{"compound": "gaseous Ti(MeCp)H3", "system": "name: trihydrido(methylcyclopentadienyl)titanium", "method": "binary-encounter-Bethe (BEB) theory on G0W0 levels//ωB97X-D3(BJ)", "remark": "not checked against measurements", "total electron-impact ionization cross section at 70 eV [Å²]": 19.8, "total electron-impact ionization cross section at 100 eV [Å²]": 19.2, "total electron-impact ionization cross section at 200 eV [Å²]": 15.1, "total electron-impact ionization cross section at 500 eV [Å²]": 8.83, "total electron-impact ionization cross section at 1000 eV [Å²]": 5.35}
{"compound": "amorphous-phase Ga2O3", "system": "Ga atom (neighbours O at 1.78, 1.79 and 1.94 Å; nearest metal Ga at 2.70 Å; 1.83 Å from the defect) with the most spin in its sphere at an O vacancy with one H 2.1 Å away (charge 0; as H on metal; the missing O was bonded to 3 Ga; the metals nearest to the vacant site are Ga at 1.1 Å, Ga at 1.8 Å, Ga at 3.0 Å, Ga at 3.5 Å and Ga at 3.7 Å)", "method": "LAK on r2SCAN geometries", "remark": "not checked against measurements; a learned potential made the glass; the isotropic part lacks core polarization; this form is never the stable one in HSE06", "isotropic ⁶⁹Ga hyperfine coupling [MHz]": 1002, "principal ⁶⁹Ga hyperfine value (smallest in size) [MHz]": 935, "principal ⁶⁹Ga hyperfine value (middle in size) [MHz]": 943, "principal ⁶⁹Ga hyperfine value (largest in size) [MHz]": 1128}
{"compound": "reaction Hf(MeCp)2(CH3)* → Hf(MeCp)2* + CH3* on Si-terminated HfSi(210) (axes b < c < a)", "method": "r2SCAN+rVV10//rev-vdW-DF2", "remark": "this method puts whole depositions too far uphill", "reaction energy (each species adsorbed separately) [eV]": 0.72}
{"compound": "reaction intermediate of SnH2Cl2 + AlH3 → SnH3Cl + AlH2Cl (ligand exchange, gas phase)", "system": "spin multiplicity 1, containing both the breaking and the forming bonds", "method": "ωB97X-D3(BJ)", "Al-Cl distance (bond that the reaction forms) [Å]": 2.35, "Al-Cl Mayer bond order (bond that the reaction forms)": 0.55}
{"compound": "a-InGaZnO (In:Ga:Zn = 3:2:1)", "system": "O atom (bonded to 1 In, 1 Ga and 1 Zn; 3.40 Å from the defect) at interstitial H (charge +1; as a hydroxyl; nearest metals In at 2.3 Å, In at 2.5 Å, In at 2.6 Å, Zn at 2.7 Å and In at 2.8 Å)", "method": "r²SCAN", "remark": "such values missed their lab check; a learned potential made the glass", "quadrupole coupling C_Q of ¹⁷O [MHz]": 5.10, "field-gradient asymmetry η": 0.75}
{"compound": "CH2CO/Ir(100) adsorption system", "method": "rev-vdW-DF2", "remark": "this method missed its lab check on binding energies", "harmonic free energy of adsorption at 10 Pa (200 °C) [eV]": -0.97, "harmonic free energy of adsorption at 10 Pa (300 °C) [eV]": -0.68, "harmonic free energy of adsorption at 10 Pa (400 °C) [eV]": -0.40}
{"compound": "adsorbed MoCl4 reacting with adsorbed H to give adsorbed MoCl3 plus adsorbed HCl on the Si-terminated (110) surface of Mo3Si precovered with 14.8 H per nm²", "system": "A = 1.35 nm²", "method": "RPBE//rev-vdW-DF2", "remark": "an adsorbed state may be short-lived; the layer rearranges into a higher form than its reference, and a lower one may exist; the barrier may be too low, as DFT didn't follow the whole path; only an estimate, as no saddle converged", "activation barrier from the separately adsorbed reactants [eV]": 2.38}
{"compound": "borophosphosilicate glass with three B and two P to 14 Si (modelled as Si28B6P4O75)", "system": "reaction B-O + CH3OH → B-OCH3 + H-O of one molecule with one B-O bond, at one 1.36 Å bond picked as typical, with the attacked B bonded to 3 O, and the leaving O to 1 B and 1 Si at an angle of 124° to the bond", "method": "PBE0-D3(BJ) on r2SCAN+rVV10 geometries", "remark": "barely checked against measurements; the glass is a bond-switching model; probably about 0.2 eV too low, to judge by coupled cluster on molecules", "transition-state energy (relative to the free gas and the empty glass) [eV]": 1.41, "activation barrier (from the molecule's lowest state beside the bond) [eV]": 2.01}